When a P atom (in C4H10O3P; bonded to 3 O and C) of reacted BuPO3H2 (split into C4H10O3P (on Mo) and H (on O)) on Mo(110)-(2×1)-O (θ = 1/2, 3-fold hollow sites) (at a coverage of 0.55/nm²) is calculated with PBEsol ΔSCF on r²SCAN+rVV10 geometries (remark: not checked against measurements; other products may be lower), the core-level P 2p3/2 binding-energy shift (relative to P bonded to 3 O and C in gaseous BuPO3H2, after adding the adsorbate-free surface's work function) is -0.56 eV.
We ran HSE06 ΔSCF on r²SCAN+rVV10 geometries on a P atom (bonded to 3 H, and to Zr of the surface) of intact adsorbed PH3 on hydroxylated monoclinic ZrO2(-111), with 4.5 bridging OH per nm² (coverage 0.75 per nm²) (remark: not checked against measurements) and found that its ΔEB(P 2p3/2) relative to P bound to 3 H in PH3(g) is -0.80 eV.
When a P atom (bonded to 3 C) of gaseous trimethylphosphine (PMe3) (single molecule in vacuum) is calculated with all-electron r²SCAN ΔSCF on r²SCAN+rVV10 geometries, the ΔEB(P 2p3/2) relative to P bound to 3 H in PH3(g) is -1.22 eV.